| Crystal | Space group | Case | Method | Remark | Result |
|---|---|---|---|---|---|
| a-In–Ga–Zn–O with cation ratio In:Ga:Zn = 1:2:1 | - | Ga atom (bonded to 5 O at 1.82 to 2.01 Å), quenched, defect-free, sample ID 8 | r²SCAN | such values missed their lab check; a learned potential made the glass | C_Q (e²qQ/h) of ⁷¹Ga -18.6 MHz; electric-field-gradient (EFG) asymmetry η 0.65 |
| amorphous In-Ga-Zn oxide (In:Ga:Zn = 2:1:3) | - | O atom (bonded to 3 In and 1 Zn at 2.05 to 2.24 Å), defect-free, quenched sample 5 | HSE06 on r²SCAN geometries | such values missed their lab check; a learned potential made the glass | C_Q(¹⁷O) -2.35 MHz |
| B1 magnesium oxide | - | N_O–N_O pair, charge +2, spin 1, about D2h symmetry, nucleus: Mg with 5 O at 2.03 to 2.11 Å and 1 N at 2.34 Å, 2.34 Å from the atom with the most spin, mean of 4 alike | HSE | - | C_Q(²⁵Mg) 4.47 MHz; EFG asymmetry (V_xx − V_yy)/V_zz 0.25; atomic spin population (Voronoi partitioning) 0.025 electrons; s-orbital spin population in the atom's PAW sphere 0.002 electrons; local p-channel spin population (PAW-sphere projection) 0.004 electrons; atomic d spin population ρ_d (PAW sphere) 0.002 electrons |
| the reaction Ru(C6H6)(tmm)* → Ru(C6H6)* + tmm* on Ru(0001) precovered with 10.1 O per nm² | - | 1.59 nm² cell, tmm: trimethylenemethane | RPBE//rev-vdW-DF2 | the path may rise further; only an estimate, as no saddle converged | TS energy vs. gas-phase reactant 1.05 eV |
| hydroxylated (010) face of beta-Ga2O3 bearing 5.8 terminal and 5.8 bridging OH groups per square nanometer | - | C atom (in CH3Ga; bonded to 3 H and Ga) of the adsorbed product of the step O-H* + O-GaMe2* → (O)2GaMe* + CH4 (earlier: GaMe3 binds at O-H and loses Me as CH4), adsorbed at an areal density of 0.73/nm² | r²SCAN ΔSCF on r²SCAN+rVV10 geometries | not checked against measurements; the product may have lower forms | C 1s binding energy shift with respect to C bound to 3 H and one Ga in gaseous trimethylgallium -1.07 eV; carbon 1s initial-state core-level shift relative to C bonded to 3 H and Ga in gaseous GaMe3 -0.12 eV; ΔE_FS for C 1s relative to C bonded to 3 H and Ga in gaseous GaMe3 -0.95 eV |
| aqueous [WO3(C6H5O3)(OH)]²⁻ | - | distorted octahedral, singlet, ligand bound by 1 carbonyl O and 1 phenolic O; ligand, in any protonation state: maltolate | B3LYP-D4/C-PCM with no outer waters | - | W–phenolic O bond length 2.193 Å; d(W–O, ligand carbonyl) 2.355 Å; minimum W–oxo bond distance 1.778 Å; longest W–O_oxo bond length 1.799 Å; W–OH bond length 2.087 Å |
| indium phosphide | F-43m | Mn_In at the In core of the 90° Shockley partial dislocation, Burgers vector 1/6⟨112⟩, line along ⟨110⟩, glide plane (111), core structure: glide set, with the double-period reconstruction, one defect per 16.7 Å of line | HSE06 on r²SCAN geometries | not checked against measurements; includes the potential of a charged line, which depends on the cell | ε(+1/-1) − E_VBM,bulk at the core 1.27 eV |
| fluorinated α-Al2O3(0001), with 15.3 F per nm² | - | ligand transfer F* + SiH2Cl2 → Cl* + SiH2FCl, which hands Cl to a top Al atom (originally bonded to 3 O and 3 F), 1.37 nm² cell | r²SCAN+rVV10 | - | difference in zero-point energy between the transition state and the adsorbed state (TS minus adsorbed) -0.01 eV; ZPE correction to E_TS (referenced to separated reactants) 0.01 eV; zero-point energy change upon adsorption prior to reaction 0.02 eV |
| aqueous conversion of [Cd(C3H4N2)2(H2O)4]²⁺ (octahedral, singlet, ligand bound by 2 ring N, protonated at ring N ×2) to [Cd(C3H4N2)2(H2O)5]²⁺ (pentagonal bipyramidal, singlet, ligand bound by 2 ring N, protonated at ring N ×2) | - | balanced by liquid water; ligand, in any protonation state: imidazole | r²SCAN-D4/SMD//B3LYP-D4 with no outer waters | not checked against measurements | standard-state Gibbs free energy change (25 °C) 9.1 kJ/mol |
| anatase TiO2 (I41/amd) doped with Ce on 1.56% of the Ti sites (4.6×10²⁰ cm⁻³) | - | periodically repeated neutral dopants, lattice constants fixed at the undoped r2SCAN values, no SOC | LAK on r²SCAN geometries | not checked against measurements | mean energy of the Ce f level in the conduction band (above the valence band edge) 3.22 eV; bottom of the Ce f level in the conduction band (above the valence band edge) 2.90 eV; top of the Ce f level in the conduction band (above the valence band edge) 3.43 eV; filling of the Ce f level in the conduction band 0.0 %; share on Ce of the Ce f level in the conduction band 72 % |
| SiHCl3(ads) → SiHCl2(ads) + Cl(ads) on MoSi2(112) (tetragonal, Si termination, F precoverage 14.5 nm⁻²) | - | in-plane cell area 1.24 nm² | r²SCAN+rVV10//rev-vdW-DF2 | the same calculation in rev-vdW-DF2 missed its lab check on clean surfaces' barriers; the layer has a lower arrangement that the search missed; the surface itself rearranges; the layer rearranges into a higher form than its reference, and a lower one may exist; may include a further rebuilding of the surface | TS energy vs. gas-phase reactant 2.93 eV; difference in gas-referenced transition-state energy between the covered and clean surfaces (covered − clean) 2.64 eV |
| iridium monosilicide | Pnma | vacancy-mediated Ag diffusion, substitutional on the Ir site, paired with an Ir vacancy, b < a < c setting, chemical potentials limited by the elemental phases or spontaneous vacancy formation, competing compounds neglected | optB86b-vdW on r²SCAN geometries | the same calculation in r2SCAN missed its lab check; an upper bound; diffusion in real samples may be far faster | activation energy of diffusion with equilibrium vacancies, Ir-rich 4.54 eV; activation energy of diffusion with equilibrium vacancies, Si-rich 3.25 eV |